Calculated properties

| Crystal | Case | Method | Remark | Result |
|---|---|---|---|---|
| a-Si:H with C_H = 10 at.% (simulation cell: H12Si108) | reaction Si-Si + HF → Si-F + H-Si of one molecule with one Si-Si bond, at one 2.45 Å bond picked for a low transition state, with the attacked Si bonded to 4 Si, and the leaving Si to 4 Si at angles of 102°, 114° and 118° to the bond | r2SCAN on r2SCAN+rVV10 geometries | not checked against measurements; a learned potential made the glass; some cells of the glass have a lower form | reactant complex energy with respect to the isolated molecule and the empty glass -0.08 eV |
| amorphous mixed oxide of indium, gallium and zinc in the atomic proportions 1:1:4 | O atom (bonded to 1 In, 1 Ga and 1 Zn at 1.87 to 2.15 Å), defect-free, quenched sample 1 | DFT (r2SCAN) | such values missed their lab check; a learned potential made the glass | ¹⁷O quadrupolar coupling constant C_Q 5.23 MHz; asymmetry parameter η of the electric field gradient tensor 0.58 |
| amorphous In-Ga-O with In:Ga = 1:1 | O atom (bonded to 1 In and 2 Ga; 3.46 Å from the defect) at an O vacancy holding one H (charge +1; as H on metal; the missing O was bonded to 4 In; nearest metals In at 2.2 Å, In at 2.3 Å, In at 2.4 Å, In at 2.5 Å and In at 3.7 Å) | HSE06 on r2SCAN geometries | such values missed their lab check; a learned potential made the glass | ¹⁷O quadrupolar coupling constant C_Q 5.15 MHz |
| gas-phase reaction AlH2(NiPr2) → AlH + HNiPr2 | - | transition-state theory on CCSD(T)//PBE0-D3(BJ) | not checked against measurements | log10 k∞ (s⁻¹) at 200 °C -16.3; log10 k∞ (s⁻¹) at 300 °C -11.1; log10 k∞ (s⁻¹) at 400 °C -7.5 |
| WH2(cyclo[CCHCHCHCH])Cp adsorbed on W(110) | - | optB88-vdW//rev-vdW-DF2 | the same calculation in rev-vdW-DF2 missed its lab check | ΔE_f (vs. W(s), CH4(g), H2(g)) 7.22 eV |
| gaseous NbH3⁻ | quartet, anion of: niobium trihydride | ωB97X-D3(BJ) | - | q_Hirshfeld(Nb) -0.13 e; net charge on each H atom from Hirshfeld population analysis -0.29 e; net Hirshfeld spin population at the Nb site 2.90; spin population (Hirshfeld) of each hydrogen atom 0.04 |
| individual Rh atom on a free-standing 1H-MoSe2 monolayer in which O occupies one Se site of the upper Se plane | where it lands from below | r2SCAN+rVV10 | this method missed its lab check | height relative to the layer mid-plane (negative below) -2.81 Å |
| wurtzite GaN doped with 50% Sc on the cation sites | (0001) film at 0% biaxial strain, one quasi-random Ga24Sc24N48 cell, single domain | DFT (r2SCAN) | the same calculation in r2SCAN+rVV10 missed its lab check | d33,eff of a clamped film along the film normal 16.06 pm/V |
| amorphous mixed oxide of indium, gallium and zinc in the atomic proportions 3:1:2 | O atom (bonded to 2 In, 1 Ga and 1 Zn; 3.04 Å from the defect) at interstitial H (charge -1; as H on metal; nearest metals In at 1.8 Å, In at 2.1 Å, Zn at 2.6 Å, Ga at 3.1 Å and In at 3.2 Å) | DFT (r2SCAN) | not checked against measurements; a learned potential made the glass; usually not the lowest form at this charge; without the cell's charged background, about 0.2 eV higher per unit of positive charge; with the core hole its sign may differ | initial-state contribution to the O 1s binding energy shift from the average over O atoms in the defect-free film 0.14 eV; initial-state O 1s core-level binding energy shift relative to the same atom in the defect-free structure -0.14 eV |
| Ge–Sn bond cleavage in Ge(OH)3-SnH3 (a cluster model of GeSn) by HF2⁻ in aqueous solution | 3 further explicit waters, etchant at 1 mol/L, associative path | ωB97M-V/C-PCM//B3LYP-D4 | this method missed its lab check | G_rel of intermediate 3 (bond cleaved, new substituent on the central atom, 25 °C, zero at isolated reactants) 77.7 kJ/mol; ΔG_TS4 relative to the sum of the isolated reactants (transfer of 2 H, T = 25 °C) 82.6 kJ/mol; ΔG of the product complex vs. separated reactants (25 °C) -8.5 kJ/mol |
| Li in place of Zn at the 180° domain wall on (21-30) in wurtzite ZnO | an IDB* with a kink every 2½ cells, whose step moves those kinks, charge -1, one defect per 89 Å² of wall | PBEsol on r2SCAN+rVV10 geometries | not checked against measurements | E_b of the pristine domain wall (same wall area) 0.482 eV |
| O interstitial in 2:3:1 (In:Ga:Zn) amorphous In-Ga-Zn oxide | at a site where it rests at charge 0 as a peroxide ion, with O bonded to In at 2.11 Å, In at 2.17 Å, and O bonded to In at 2.12 Å, In at 2.12 Å, Fermi level at the conduction band minimum, against ½O2 | DFT (r2SCAN) | a learned potential made the glass; not checked against measurements, and a related check on crystals missed; a single hole may be bound too weakly; one site in one model; a lower form of another sort isn't counted | E_f (q = -1) 0.09 eV |